Relaxed structures from a DFT study of interstitial Ni at the 30° Shockley partial in Ge (Fd-3m)

They can include metastable forms and reference structures, such as a clean host or a free molecule. Learned potentials proposed many of the starting structures, and made any amorphous part.

The defect in the dipole's cell (Ge576Ni), relaxed in r2SCAN:
577
Lattice="21.4749 -19.7064 0.976 20.3655 19.7064 -0.8394 0 0 16.0607" pbc="T T T"
Ge 12.514 9.419 -0.34
Ge 28.77 10.256 -0.281
Ge 17.226 6.143 -0.164
Ge 26.494 6.963 -0.191
Ge 19.526 9.415 -0.151
Ge 26.472 9.413 -0.199
Ge 14.854 10.23 -0.218
Ge 14.881 12.699 -0.196
Ge 21.944 2.859 -0.053
Ge 17.28 3.685 -0.095
Ge 24.246 3.686 -0.081
Ge 24.189 6.14 -0.137
Ge 19.548 6.957 -0.135
Ge 21.846 10.233 -0.147
Ge 21.852 12.691 -0.116
Ge 17.222 13.504 -0.132
Ge 24.167 13.513 -0.143
Ge 17.283 15.962 -0.056
Ge 24.203 15.971 -0.076
Ge 19.617 16.809 -0.024
Ge 19.746 -0.416 0.087
Ge 15.2 0.405 0.072
Ge 22.045 0.404 0.064
Ge 12.935 -0.428 0.152
Ge 12.969 -2.898 0.286
Ge 26.888 -2.863 0.265
Ge 29.325 -6.952 0.423
Ge 10.746 -6.299 0.46
Ge 31.659 -6.098 0.524
Ge 10.74 -3.893 0.459
Ge 31.658 -3.602 0.459
Ge 8.409 -7.02 0.584
Ge 6.139 -2.895 0.702
Ge 34.03 -2.857 0.872
Ge 6.202 -0.409 0.879
Ge 3.946 0.429 0.977
Ge 41.292 -0.422 1.109
Ge 39.013 0.439 1.164
Ge 4.234 2.887 1.203
Ge 34.226 -0.408 1.333
Ge 6.603 3.687 1.282
Ge 6.648 6.154 1.368
Ge 34.56 3.79 1.485
Ge 34.581 6.225 1.535
Ge 8.997 6.938 1.579
Ge 11.346 10.264 1.639
Ge 32.259 3.012 1.71
Ge 13.713 6.135 1.746
Ge 29.957 7.015 1.671
Ge 29.943 9.454 1.695
Ge 9.599 -0.652 1.793
Ge 11.435 2.81 1.753
Ge 13.755 3.67 1.831
Ge 27.667 6.157 1.805
Ge 16.042 6.956 1.827
Ge 16.03 9.419 1.805
Ge 25.314 10.228 1.818
Ge 25.312 12.678 1.844
Ge 18.459 2.862 1.937
Ge 25.42 2.867 1.926
Ge 20.772 3.68 1.942
Ge 27.712 3.702 1.86
Ge 20.714 6.136 1.882
Ge 23.027 6.955 1.871
Ge 23.002 9.409 1.858
Ge 18.359 10.234 1.854
Ge 18.373 12.695 1.885
Ge 20.7 13.515 1.901
Ge 30.081 -0.394 2.015
Ge 25.554 0.411 2.02
Ge 20.75 15.974 1.973
Ge 23.072 16.807 1.957
Ge 16.287 -0.418 2.134
Ge 23.254 -0.416 2.061
Ge 11.749 0.384 2.133
Ge 18.587 0.408 2.091
Ge 18.764 -16.799 2.202
Ge 21.09 -15.982 2.174
Ge 21.139 -13.523 2.248
Ge 21.069 -3.688 2.208
Ge 16.421 -2.874 2.225
Ge 23.381 -2.87 2.212
Ge 16.526 -12.679 2.307
Ge 23.466 -12.706 2.264
Ge 16.525 -10.23 2.332
Ge 23.481 -10.244 2.296
Ge 18.837 -9.414 2.292
Ge 25.81 -9.432 2.343
Ge 18.813 -6.96 2.279
Ge 25.797 -6.968 2.322
Ge 14.172 -6.161 2.346
Ge 21.126 -6.144 2.267
Ge 14.128 -3.708 2.291
Ge 28.082 -3.681 2.317
Ge 32.226 0.653 2.336
Ge 28.126 -6.147 2.402
Ge 9.58 -3.009 2.433
Ge 30.402 -2.823 2.394
Ge 30.491 -10.282 2.509
Ge 11.895 -9.456 2.457
Ge 11.881 -7.018 2.48
Ge 32.84 -6.957 2.568
Ge 7.254 -6.216 2.612
Ge 7.275 -3.778 2.655
Ge 35.19 -6.177 2.777
Ge 7.578 0.375 2.802
Ge 35.233 -3.713 2.862
Ge 37.601 -2.911 2.924
Ge 2.829 -0.425 2.978
Ge 0.545 0.418 3.038
Ge 37.916 -0.468 3.139
Ge 35.632 0.439 3.197
Ge 7.801 2.823 3.271
Ge 35.695 2.908 3.438
Ge 10.176 6.079 3.623
Ge 33.429 7.018 3.568
Ge 10.172 3.583 3.686
Ge 31.102 3.889 3.69
Ge 31.092 6.296 3.691
Ge 12.511 6.936 3.725
Ge 12.514 9.42 3.678
Ge 28.788 10.239 3.734
Ge 26.506 6.968 3.822
Ge 26.478 9.419 3.815
Ge 14.851 10.234 3.8
Ge 14.871 12.705 3.827
Ge 14.95 2.854 3.883
Ge 28.873 2.892 3.864
Ge 17.273 3.678 3.923
Ge 24.255 3.684 3.932
Ge 17.219 6.138 3.853
Ge 24.2 6.14 3.876
Ge 19.542 6.954 3.881
Ge 19.525 9.413 3.863
Ge 21.845 10.234 3.868
Ge 21.858 12.694 3.897
Ge 17.209 13.515 3.896
Ge 24.177 13.514 3.869
Ge 24.223 15.974 3.934
Ge 28.91 0.421 4.003
Ge 21.952 2.862 3.959
Ge 17.248 15.977 3.974
Ge 19.591 16.788 3.997
Ge 19.795 -0.413 4.088
Ge 26.644 -0.412 4.082
Ge 15.074 0.402 4.121
Ge 22.094 0.408 4.065
Ge 22.221 -16.814 4.174
Ge 17.637 -15.97 4.237
Ge 24.561 -15.987 4.195
Ge 17.595 -3.693 4.232
Ge 24.561 -3.694 4.244
Ge 19.897 -2.868 4.204
Ge 12.766 -0.454 4.232
Ge 17.671 -13.513 4.296
Ge 24.62 -13.525 4.275
Ge 19.988 -12.695 4.266
Ge 26.959 -12.716 4.341
Ge 19.994 -10.237 4.296
Ge 15.367 -9.416 4.35
Ge 22.314 -9.422 4.3
Ge 15.345 -6.967 4.341
Ge 22.293 -6.965 4.285
Ge 24.615 -6.152 4.313
Ge 17.651 -6.146 4.288
Ge 12.97 -2.901 4.308
Ge 26.876 -2.861 4.284
Ge 13.068 -10.258 4.433
Ge 26.984 -10.246 4.365
Ge 29.329 -6.955 4.437
Ge 29.323 -9.437 4.487
Ge 10.698 -6.171 4.485
Ge 31.666 -6.108 4.535
Ge 10.682 -3.708 4.491
Ge 31.673 -3.618 4.469
Ge 8.406 -7.02 4.601
Ge 6.183 -2.925 4.708
Ge 6.4 -0.458 4.824
Ge 34.059 -2.89 4.866
Ge 4.099 0.408 4.94
Ge 32.322 0.661 4.893
Ge 41.242 -0.453 5.171
Ni 36.756 -0.037 5.221
Ge 4.256 2.877 5.207
Ge 34.41 -0.47 5.273
Ge 39.012 0.477 5.265
Ge 6.616 3.679 5.277
Ge 6.657 6.149 5.372
Ge 34.596 3.784 5.48
Ge 34.594 6.221 5.55
Ge 32.301 3.003 5.599
Ge 9.002 6.937 5.59
Ge 29.954 7.018 5.739
Ge 29.943 9.455 5.738
Ge 11.345 10.267 5.656
Ge 11.403 2.793 5.783
Ge 13.701 6.123 5.766
Ge 27.662 6.159 5.827
Ge 16.034 6.948 5.843
Ge 16.027 9.413 5.819
Ge 25.312 10.224 5.834
Ge 30.286 -0.363 5.924
Ge 18.464 2.863 5.949
Ge 25.415 2.868 5.95
Ge 13.737 3.652 5.852
Ge 27.707 3.705 5.869
Ge 20.716 6.137 5.894
Ge 23.029 6.954 5.882
Ge 23.001 9.408 5.871
Ge 18.358 10.228 5.867
Ge 18.378 12.69 5.896
Ge 25.306 12.674 5.865
Ge 20.705 13.514 5.914
Ge 20.775 3.681 5.954
Ge 20.757 15.974 5.985
Ge 23.083 16.809 5.962
Ge 16.325 -0.42 6.098
Ge 23.225 -0.417 6.108
Ge 18.615 0.409 6.072
Ge 25.515 0.412 6.084
Ge 18.782 -16.77 6.231
Ge 21.101 -15.955 6.197
Ge 21.066 -3.689 6.226
Ge 16.426 -2.875 6.231
Ge 23.377 -2.871 6.231
Ge 21.144 -13.502 6.268
Ge 16.532 -12.672 6.317
Ge 23.469 -12.689 6.283
Ge 16.527 -10.225 6.348
Ge 23.486 -10.23 6.312
Ge 18.839 -9.412 6.31
Ge 18.811 -6.959 6.299
Ge 25.808 -6.955 6.336
Ge 21.124 -6.144 6.286
Ge 14.134 -3.711 6.312
Ge 28.104 -3.658 6.328
Ge 11.573 0.357 6.256
Ge 11.896 -9.46 6.444
Ge 25.817 -9.42 6.361
Ge 11.885 -7.024 6.443
Ge 14.178 -6.165 6.354
Ge 28.141 -6.13 6.413
Ge 30.44 -2.801 6.395
Ge 30.493 -10.283 6.524
Ge 32.835 -6.954 6.59
Ge 7.246 -6.222 6.633
Ge 9.547 -2.998 6.582
Ge 7.252 -3.786 6.703
Ge 35.181 -6.169 6.806
Ge 35.218 -3.701 6.899
Ge 2.901 -0.423 6.935
Ge 7.391 0.413 6.927
Ge 37.579 -2.911 6.984
Ge 0.616 0.419 7.007
Ge 9.528 -0.646 7.257
Ge 37.728 -0.462 7.335
Ge 7.764 2.846 7.305
Ge 35.421 0.468 7.378
Ge 35.658 2.925 7.482
Ge 10.167 6.084 7.643
Ge 33.433 7.016 7.582
Ge 10.154 3.59 7.707
Ge 31.16 3.699 7.693
Ge 31.141 6.163 7.697
Ge 12.505 6.937 7.742
Ge 12.514 9.42 7.692
Ge 28.771 10.255 7.749
Ge 26.494 6.962 7.839
Ge 26.472 9.412 7.831
Ge 14.854 10.231 7.815
Ge 14.879 12.7 7.84
Ge 29.079 0.445 7.947
Ge 14.965 2.853 7.895
Ge 28.871 2.893 7.872
Ge 17.28 3.685 7.935
Ge 24.246 3.686 7.948
Ge 17.226 6.143 7.867
Ge 24.189 6.139 7.893
Ge 19.547 6.957 7.895
Ge 19.526 9.415 7.88
Ge 21.846 10.233 7.884
Ge 21.852 12.691 7.915
Ge 17.223 13.5 7.91
Ge 24.167 13.514 7.887
Ge 21.944 2.859 7.976
Ge 17.284 15.958 7.992
Ge 24.202 15.971 7.954
Ge 19.617 16.806 8.009
Ge 19.746 -0.416 8.116
Ge 26.769 -0.41 8.058
Ge 15.199 0.405 8.102
Ge 22.045 0.404 8.093
Ge 22.239 -16.812 8.18
Ge 17.614 -15.963 8.249
Ge 24.577 -15.987 8.201
Ge 17.586 -3.691 8.249
Ge 19.889 -2.87 8.221
Ge 12.934 -0.428 8.183
Ge 17.66 -13.508 8.315
Ge 24.628 -13.525 8.283
Ge 19.982 -12.695 8.285
Ge 19.995 -10.237 8.313
Ge 22.316 -9.42 8.317
Ge 22.299 -6.961 8.3
Ge 17.639 -6.146 8.305
Ge 24.622 -6.146 8.327
Ge 24.568 -3.687 8.257
Ge 12.969 -2.899 8.316
Ge 26.89 -2.862 8.296
Ge 26.968 -12.722 8.351
Ge 13.05 -10.243 8.448
Ge 26.988 -10.249 8.379
Ge 15.36 -9.423 8.367
Ge 15.333 -6.973 8.36
Ge 29.325 -9.433 8.501
Ge 29.328 -6.948 8.454
Ge 10.746 -6.3 8.49
Ge 10.74 -3.894 8.489
Ge 31.666 -3.594 8.493
Ge 8.409 -7.021 8.614
Ge 31.663 -6.091 8.555
Ge 6.139 -2.894 8.732
Ge 34.038 -2.837 8.901
Ge 6.202 -0.409 8.909
Ge 3.947 0.429 9.008
Ge 41.296 -0.426 9.139
Ge 39.024 0.448 9.225
Ge 4.234 2.887 9.235
Ge 6.603 3.688 9.313
Ge 34.251 -0.392 9.392
Ge 6.649 6.156 9.399
Ge 34.562 3.778 9.531
Ge 34.583 6.216 9.574
Ge 8.997 6.94 9.61
Ge 29.958 7.013 9.701
Ge 29.943 9.452 9.725
Ge 11.347 10.269 9.67
Ge 9.6 -0.652 9.823
Ge 11.435 2.81 9.783
Ge 32.26 2.996 9.752
Ge 13.713 6.135 9.776
Ge 27.667 6.155 9.834
Ge 16.03 9.419 9.837
Ge 25.314 10.227 9.848
Ge 13.755 3.67 9.861
Ge 27.712 3.701 9.889
Ge 20.714 6.135 9.912
Ge 16.042 6.956 9.858
Ge 23.027 6.955 9.901
Ge 23.003 9.409 9.888
Ge 18.361 10.23 9.887
Ge 18.377 12.69 9.921
Ge 25.313 12.678 9.874
Ge 20.701 13.517 9.933
Ge 25.554 0.41 10.047
Ge 18.46 2.862 9.967
Ge 25.419 2.866 9.956
Ge 20.772 3.679 9.971
Ge 20.752 15.977 10.008
Ge 23.075 16.807 9.988
Ge 23.254 -0.417 10.089
Ge 30.086 -0.39 10.052
Ge 18.586 0.408 10.121
Ge 18.765 -16.788 10.227
Ge 21.093 -15.978 10.204
Ge 21.068 -3.688 10.239
Ge 23.381 -2.871 10.242
Ge 16.287 -0.419 10.164
Ge 11.749 0.383 10.163
Ge 21.141 -13.52 10.279
Ge 16.524 -12.678 10.341
Ge 23.467 -12.704 10.295
Ge 23.482 -10.243 10.326
Ge 18.836 -9.414 10.324
Ge 18.813 -6.961 10.31
Ge 21.126 -6.144 10.298
Ge 14.128 -3.708 10.322
Ge 28.085 -3.68 10.348
Ge 16.421 -2.874 10.255
Ge 16.524 -10.229 10.365
Ge 25.811 -9.431 10.374
Ge 25.799 -6.967 10.352
Ge 14.171 -6.162 10.377
Ge 28.127 -6.145 10.433
Ge 30.404 -2.818 10.426
Ge 32.234 0.64 10.402
Ge 30.493 -10.279 10.54
Ge 11.895 -9.457 10.487
Ge 11.881 -7.018 10.51
Ge 9.58 -3.008 10.463
Ge 32.843 -6.95 10.599
Ge 7.254 -6.216 10.641
Ge 7.275 -3.777 10.685
Ge 35.192 -6.164 10.811
Ge 7.579 0.375 10.832
Ge 35.236 -3.695 10.894
Ge 37.607 -2.895 10.972
Ge 2.829 -0.426 11.009
Ge 0.545 0.417 11.071
Ge 37.892 -0.434 11.207
Ge 35.634 0.401 11.307
Ge 7.801 2.823 11.302
Ge 35.697 2.887 11.481
Ge 33.427 7.018 11.6
Ge 10.173 3.584 11.716
Ge 31.099 3.887 11.722
Ge 10.176 6.08 11.654
Ge 31.091 6.294 11.722
Ge 12.515 9.422 11.708
Ge 12.512 6.937 11.755
Ge 26.478 9.419 11.845
Ge 14.853 10.238 11.831
Ge 28.787 10.239 11.763
Ge 14.95 2.853 11.914
Ge 28.87 2.891 11.896
Ge 17.219 6.136 11.883
Ge 24.2 6.139 11.906
Ge 19.543 6.95 11.911
Ge 26.505 6.968 11.851
Ge 19.528 9.408 11.895
Ge 21.846 10.234 11.899
Ge 14.873 12.71 11.857
Ge 21.86 12.694 11.927
Ge 17.213 13.518 11.927
Ge 24.178 13.514 11.9
Ge 28.9 0.419 12.031
Ge 21.951 2.862 11.989
Ge 17.273 3.677 11.953
Ge 24.254 3.683 11.961
Ge 17.264 15.981 12.008
Ge 24.225 15.973 11.964
Ge 19.603 16.809 12.03
Ge 19.795 -0.413 12.117
Ge 26.636 -0.414 12.111
Ge 22.093 0.407 12.094
Ge 22.219 -16.816 12.204
Ge 24.56 -15.986 12.227
Ge 19.897 -2.868 12.234
Ge 15.074 0.402 12.152
Ge 17.632 -15.973 12.265
Ge 17.67 -13.517 12.327
Ge 24.619 -13.525 12.306
Ge 19.986 -12.699 12.297
Ge 19.993 -10.24 12.327
Ge 22.313 -9.424 12.33
Ge 22.292 -6.966 12.315
Ge 24.614 -6.154 12.343
Ge 17.65 -6.146 12.318
Ge 17.594 -3.693 12.262
Ge 24.559 -3.696 12.275
Ge 12.97 -2.901 12.339
Ge 26.873 -2.863 12.314
Ge 12.767 -0.454 12.262
Ge 26.959 -12.715 12.372
Ge 26.986 -10.244 12.396
Ge 15.366 -9.416 12.382
Ge 15.344 -6.967 12.373
Ge 13.067 -10.258 12.464
Ge 29.325 -9.433 12.518
Ge 29.334 -6.949 12.468
Ge 10.698 -6.17 12.514
Ge 10.681 -3.707 12.521
Ge 31.685 -3.6 12.501
Ge 8.405 -7.02 12.63
Ge 31.672 -6.095 12.566
Ge 6.184 -2.924 12.738
Ge 34.074 -2.853 12.902
Ge 6.4 -0.458 12.853
Ge 4.099 0.408 12.971
Ge 32.305 0.64 12.964
Ge 41.225 -0.425 13.204
Ge 4.255 2.877 13.237
Ge 34.445 -0.419 13.291
Ge 38.939 0.414 13.281
Ge 6.616 3.679 13.307
Ge 6.657 6.149 13.403
Ge 34.586 3.778 13.509
Ge 32.29 2.994 13.631
Ge 34.591 6.216 13.58
Ge 9.003 6.938 13.619
Ge 11.346 10.269 13.685
Ge 11.404 2.792 13.813
Ge 13.702 6.123 13.796
Ge 29.951 7.021 13.767
Ge 16.028 9.413 13.848
Ge 29.941 9.458 13.767
Ge 13.738 3.651 13.882
Ge 27.704 3.705 13.898
Ge 20.717 6.135 13.925
Ge 27.66 6.159 13.857
Ge 16.035 6.947 13.873
Ge 23.029 6.954 13.912
Ge 23.002 9.408 13.901
Ge 18.36 10.225 13.896
Ge 25.313 10.224 13.864
Ge 18.382 12.686 13.923
Ge 25.307 12.674 13.896
Ge 20.706 13.516 13.943
Ge 30.261 -0.366 13.959
Ge 18.465 2.862 13.98
Ge 25.413 2.868 13.98
Ge 20.776 3.68 13.985
Ge 20.76 15.976 14.015
Ge 23.086 16.808 13.992
Ge 16.325 -0.42 14.129
Ge 23.222 -0.418 14.138
Ge 18.616 0.409 14.103
Ge 25.51 0.412 14.113
Ge 21.078 -15.983 14.228
Ge 18.754 -16.817 14.253
Ge 21.133 -13.523 14.298
Ge 16.53 -12.677 14.348
Ge 23.46 -12.701 14.313
Ge 23.48 -10.239 14.342
Ge 18.837 -9.415 14.34
Ge 18.81 -6.961 14.329
Ge 21.123 -6.145 14.316
Ge 14.134 -3.711 14.343
Ge 21.065 -3.69 14.256
Ge 16.426 -2.875 14.261
Ge 23.375 -2.872 14.261
Ge 11.573 0.357 14.286
Ge 16.525 -10.228 14.378
Ge 25.812 -9.426 14.391
Ge 25.805 -6.96 14.366
Ge 14.177 -6.164 14.385
Ge 28.137 -6.135 14.443
Ge 28.099 -3.663 14.357
Ge 30.432 -2.803 14.424
Ge 11.894 -9.456 14.473
Ge 11.884 -7.021 14.472
Ge 30.494 -10.282 14.554
Ge 32.836 -6.951 14.619
Ge 9.547 -2.998 14.613
Ge 7.246 -6.222 14.663
Ge 7.253 -3.786 14.734
Ge 35.182 -6.163 14.835
Ge 35.224 -3.692 14.926
Ge 37.585 -2.888 15.003
Ge 2.901 -0.424 14.964
Ge 0.616 0.416 15.038
Ge 7.391 0.413 14.957
Ge 9.528 -0.646 15.288
Ge 37.74 -0.418 15.275
Ge 7.764 2.846 15.335
Ge 35.438 0.446 15.395
Ge 35.653 2.916 15.505
Ge 33.429 7.023 15.607
Ge 10.154 3.59 15.737
Ge 31.153 3.709 15.717
Ge 10.167 6.083 15.673
Ge 31.137 6.171 15.726
Ge 12.506 6.936 15.771
Ge 14.965 2.853 15.925
Ge 28.868 2.895 15.902
Ge 29.065 0.446 15.979
Ge 26.76 -0.411 16.09
Ge 22.235 -16.817 16.211
Ge 24.573 -15.989 16.23
Ge 17.612 -15.979 16.28
Ge 17.66 -13.519 16.343
Ge 24.626 -13.527 16.313
Ge 19.979 -12.701 16.314
Ge 19.993 -10.242 16.343
Ge 22.314 -9.423 16.346
Ge 22.298 -6.964 16.33
Ge 17.639 -6.146 16.335
Ge 17.586 -3.69 16.28
Ge 24.566 -3.688 16.287
Ge 19.889 -2.87 16.252
Ge 26.966 -12.723 16.381
Ge 26.986 -10.252 16.409
Ge 15.36 -9.423 16.397
Ge 15.333 -6.973 16.39
Ge 24.621 -6.148 16.357
Ge 13.048 -10.238 16.476
Ge 29.323 -9.436 16.531
